GaZn2La2 (space group C2/m, monoclinic) by r2SCAN => average Bader volume of La 24.7 Å^3, average Bader volume of Zn 22.4 Å^3, average Bader volume of Ga 25.7 Å^3